A C atom (bonded to 3 H and N; one of 2 alike) of intact adsorbed SiMe3(NMe2) on bare amorphous InGaZnO4 substrate (adsorbate coverage of 0.86 per nm²) was studied in PBEsol ΔSCF on r2SCAN+rVV10 geometries (remark: not checked against measurements; one small patch, and a learned potential made the glass), where its C 1s core-level shift relative to C bonded to 3 H and one N in gas-phase SiMe3(NMe2) equals 0.26 eV.
Within r2SCAN on HSE06 geometries, the Sn–vacancy complex (SnSi–VO) in alpha-quartz SiO2 in P3221, #154 (charge -1, spin 1/2, about C1 symmetry, nucleus: Sn with 3 O at 2.02 to 2.04 Å, part of the defect and with the most spin) (remark: the isotropic part lacks core polarization) is found to have a Fermi contact term of the ¹¹⁹Sn hyperfine interaction of -8244 MHz and a ¹¹⁹Sn dipolar hyperfine coupling T (A∥ = a_iso + 2T) of -215 MHz.